Within r²SCAN, Mg on B's site in h-BN in P63/mmc (net spin 1 μB at charge 0 and 0 μB at charge -1) (remark: it has rearranged away from the named sites) is found to have a mass-weighted displacement ΔQ between charge states 0 and -1 of 2.37 amu^½ Å and a ΔR_max between charge states 0 and -1 of 0.41 Å.
Within r²SCAN, a substitutional titanium impurity at the aluminum site in rhombohedral perovskite lanthanum aluminium oxide (net spin 0 μB at charge +1 and 1 μB at charge 0) is found to have a mass-weighted displacement ΔQ between charge states +1 and 0 of 1.77 amu^½ Å and a ΔR_max between charge states +1 and 0 of 0.08 Å.
Within DD-r²SCAN, C on O's site in rutile SnO2 in P42/mnm (net spin 0 μB at charge 0 and 1 μB at charge -1) (remark: one charge is never the lowest (negative U); a lower electronic state was found) is found to have a mass-weighted displacement ΔQ between charge states 0 and -1 of 1.98 amu^½ Å and a ΔR_max between charge states 0 and -1 of 0.09 Å.
Within HSE, an interstitial tungsten atom in α-aluminum(III) oxide in R-3c (net spin 1 μB at charge -1 and 0 μB at charge -2) (remark: one charge is never the lowest (negative U)) is found to have a mass-weighted displacement ΔQ between charge states -1 and -2 of 1.28 amu^½ Å and a ΔR_max between charge states -1 and -2 of 0.09 Å.
A substitutional zirconium impurity at the silicon site adjacent to a silicon monovacancy in quartz (silicon(IV) oxide) in P3221 (net spin 1 μB at charge +1 and 0 μB at charge 0) was studied in HSE, where its mass-weighted displacement ΔQ between charge states +1 and 0 equals 4.49 amu^½ Å and its ΔR_max between charge states +1 and 0 equals 0.28 Å.
Within HSE, an interstitial carbon atom in monoclinic zirconium(IV) oxide in P21/c (net spin 0 μB at charge +4 and 1 μB at charge +3, in a metastable form at charge +4) (remark: one charge is never the lowest (negative U)) is found to have a mass-weighted displacement ΔQ between charge states +4 and +3 of 2.65 amu^½ Å and a ΔR_max between charge states +4 and +3 of 0.39 Å.
Cu on Ti's site in anatase TiO2 in I41/amd (net spin 4 μB at charge +1 and 3 μB at charge 0) was studied in HSE (remark: the same atoms are lower as another defect), where its mass-weighted displacement ΔQ between charge states +1 and 0 equals 2.52 amu^½ Å and its ΔR_max between charge states +1 and 0 equals 0.20 Å.
A substitutional nitrogen impurity at the oxygen site adjacent to an oxygen monovacancy in monoclinic hafnium(IV) oxide in P21/c (on the O site with 4 Hf neighbours at a mean 2.20 Å and the O site with 3 Hf neighbours at a mean 2.08 Å, net spin 0 μB at charge +1 and 1 μB at charge 0) was studied in HSE, where its mass-weighted displacement ΔQ between charge states +1 and 0 equals 3.46 amu^½ Å and its ΔR_max between charge states +1 and 0 equals 0.17 Å.
arsenic on the gallium site near the HfO2/GaAs(110) interface (1.1 Å into the GaAs from interface 2, the lower (110) face of GaAs against HfO2, at a site bonded to 3 As + 1 O) was studied in HSE (remark: one site in one model; includes a wider rearrangement of the stack; the defect moves or rebonds away from this site; not converged with the cell's size; this method missed its lab check; includes rebonding), where its mass-weighted displacement ΔQ between charge states 0 and -2 equals 19.9 amu^½ Å.
Within r²SCAN, Hf on Si's site next to a vacancy of N in beta-Si3N4 in P63/m (on the N site with 3 Si neighbours at a mean 1.74 Å, net spin 0 μB at charge -1 and 1 μB at charge -2, in a metastable form at charge -1) is found to have a mass-weighted displacement ΔQ between charge states -1 and -2 of 1.58 amu^½ Å and a ΔR_max between charge states -1 and -2 of 0.09 Å.
Within HSE, a substitutional carbon impurity adjacent to an interstitial fluorine atom in elemental silicon (Si) (net spin 0 μB at charge +1 and 1 μB at charge 0) (remark: one charge is never the lowest (negative U)) is found to have a mass-weighted displacement ΔQ between charge states +1 and 0 of 1.36 amu^½ Å and a ΔR_max between charge states +1 and 0 of 0.18 Å.
A substitutional osmium impurity at the gallium site in gallium monophosphide (GaP) (net spin 2 μB at charge -1 and 3 μB at charge -2) was studied in r²SCAN (remark: the spin is unsure), where its mass-weighted displacement ΔQ between charge states -1 and -2 equals 1.76 amu^½ Å and its ΔR_max between charge states -1 and -2 equals 0.09 Å.
A substitutional germanium impurity at the yttrium site in cubic yttrium sesquioxide in Ia-3 (on the Y site with 6 O neighbours at a mean 2.28 Å, net spin 0 μB at charge -1 and 1 μB at charge -2, in a metastable form at charge -1) was studied in r²SCAN, where its mass-weighted displacement ΔQ between charge states -1 and -2 equals 6.08 amu^½ Å and its ΔR_max between charge states -1 and -2 equals 0.65 Å.
A substitutional magnesium impurity at the silicon site adjacent to an interstitial hydrogen atom in 4H-carborundum (on the quasi-cubic site of Si, net spin 1 μB at charge 0 and 0 μB at charge -1) was studied in HSE, where its mass-weighted displacement ΔQ between charge states 0 and -1 equals 0.76 amu^½ Å and its ΔR_max between charge states 0 and -1 equals 0.07 Å.
Within HSE, an interface-adjacent O interstitial in the Al2O3/GaN(0001) heterostructure (3.8 Å into the amorphous Al2O3 from interface 1, the Ga face, (0001), of GaN against Al2O3, bonded to 2 Al + 1 Ga at charge 0, bonded to 2 Al + 1 Ga at charge -2) (remark: one site in one model; includes a wider rearrangement of the stack; the defect moves or rebonds away from this site; this method missed its lab check; includes rebonding) is found to have a mass-weighted displacement ΔQ between charge states 0 and -2 of 12.0 amu^½ Å.
Within HSE, Al substituting for In near the a-Al2O3/a-In3GaZn2O8 interface (2.3 Å into the amorphous In3GaZn2O8 from interface 1, at a site bonded to 5 O) (remark: one site in one model; involves a charge at which the stack's own anions bond to each other; this method missed its lab check; includes rebonding) is found to have a mass-weighted displacement ΔQ between charge states +2 and 0 of 14.1 amu^½ Å.